compound  system  functional  remark  Cu 2p3/2 XPS peak position on a Fermi-referenced binding-energy scale calibrated with one measured line [eV]  XPS chemical shift of Cu 2p3/2 from the substrate component [eV]  ΔBE_initial(Cu 2p3/2) vs. substrate peak [eV]  final-state term of ΔE_B(Cu 2p3/2) relative to the substrate peak [eV]
bare Cu(111)  surface Cu atom (bonded to 9 Cu, and to Si of the adsorbate; level with the adsorbate-free surface's top heavy atom; Cu-Cu 2.49 to 2.59 Å, Cu-adsorbate Si 2.28 Å) beside the adsorbed product of the step SiH2Cl2 → SiH2Cl* + Cl*, coverage 1.14 per nm²  r2SCAN ΔSCF on r2SCAN+rVV10 geometries  its lab check passed, but had no case like this; the product may have lower forms  933.11  0.31  0.48  -0.17